Calculated properties

Calculations on a free-standing (110) film of 3 cation layers cut from cubic (Fm-3m) HfO2 (bare, held to its symmetry) with one-shot HSE06 on r2SCAN+rVV10 orbitals and geometries (remark: not checked against measurements; keeps its phase only while its symmetry is held) yield a surface energy σ (mean of both faces) of 1.8 J/m^2 and a total energy relative to the bulk m-phase (P21/c) of 1614.7 meV per cation.

Calculations on a free-standing (210) film of 3 cation layers cut from antipolar orthorhombic (Pbca) Hf0.5Zr0.5O2 (indexed on a 10.0 × 5.2 × 5.1 Å cell, Hf and Zr in alternate planes, bare) with PBEsol on r2SCAN+rVV10 geometries (remark: not checked against measurements; it may have no barrier to the lower form; only metastable) yield a surface energy σ (mean of both faces) of 1.8 J/m^2, a total energy relative to the bulk m-phase (P21/c) of 1405.1 meV per cation and an absolute difference in E_vac between the top and bottom surfaces of 0.01 eV.

Calculations on a vacuum-separated ZrO₂ (111) slab containing 5 cation planes and constructed from the non-centrosymmetric orthorhombic structure (space group Pca2_1) (polar axis: c, supercell: 1×2, negative-to-positive face transfer: 1 O²⁻ per 92 Å²) with PBEsol on r2SCAN+rVV10 geometries (remark: not checked against measurements) yield a surface energy σ (mean of both faces) of 1.2 J/m^2, a total energy relative to the bulk m-phase (P21/c) of 400.8 meV per cation, an energy of the parent bulk crystal relative to the bulk monoclinic (P21/c) phase of 52.3 meV per cation, an energy change ΔE on adding charges to the faces of the bare film, per pair (negative if exothermic) of -0.810 eV and an electron potential energy in vacuum outside the positive polar surface minus that outside the negative one of 0.26 eV.